Formula	System	Method	Remark	Result
hydroxylated m-HfO₂(1̄11) slab with 2.3 singly coordinated and 2.3 bridge-bonded OH groups per nm² of surface	surface Hf atom (bonded to 6 O, and to O of the adsorbate; 1.8 Å below the adsorbate-free surface's top heavy atom) beside intact adsorbed HCOOH, surface concentration Γ = 0.76 nm⁻²	PBEsol ΔSCF on r²SCAN+rVV10 geometries	its lab check passed, but had no case like this; its calibration, in a metal, may not carry over; at best metastable, as a reacted form is lower; less sure for a transition metal in a compound	core-level Hf 4f7/2 binding energy (from the vacuum level of the adsorbate-free surface, calibrated to one measured line) 21.19 eV
Si dangling bond (back-bonded to two Ge and one O) near the HfO₂/SiO₂/Si₀.₇₅Ge₀.₂₅(001) interface with Si₀.₇₅Ge₀.₂₅ strained to Si	0.4 Å into the Si0.75Ge0.25 from interface 4, the lower (001) face of Si0.75Ge0.25 against SiO2, total charge 0, reaction: among the atoms of Si-H + HCl, a step that breaks Si-H, O-H and Hf-Cl and forms Si-Cl and H-H	r²SCAN+rVV10 + transition-state theory with a kT/h prefactor	one path at one site in one model; a more direct path may be much lower; the products have a lower arrangement; not checked against measurements	log10 of the zero-point-corrected reverse rate per second (at 125 °C) 1.5; log10 of the zero-point-corrected reverse rate per second (at 400 °C) 6.4
InGaZnO₄ (amorphous)	O atom (bonded to 3 In; 2.90 Å from the defect) at interstitial H (charge +1; as a hydroxyl; nearest metals In at 2.4 Å, In at 2.6 Å, Ga at 2.9 Å, In at 3.0 Å and Ga at 3.1 Å)	r²SCAN	not checked against measurements; a learned potential made the glass; without the cell's charged background, about 0.2 eV higher per unit of positive charge; with the core hole its sign may differ	initial-state O 1s binding-energy shift (relative to its element's mean in the defect-free film) -0.63 eV; initial-state O 1s binding-energy shift (relative to the same atom without the defect) 0.09 eV
otherwise clean GaN(11-20)	reaction H2(g) + CH3* → H* + CH4(g) (exchange with a surface group; the molecule's H atom bonds to the surface group's C atom, and the rest of the molecule stays on the surface) at a surface Ga atom, a neighbouring N bears H, 1.14 nm² cell	transition-state theory on r²SCAN+rVV10	not checked against measurements	log10 of the rate of crossing the barrier in s⁻¹ (from the gas at 1 Torr, per free site, 700 °C) -2.3; log10 of the rate of crossing the barrier in s⁻¹ (from the gas at 1 Torr, per free site, 900 °C) -1.4; log10 of the rate of crossing the barrier in s⁻¹ (from the gas at 1 Torr, per free site, 1100 °C) -0.7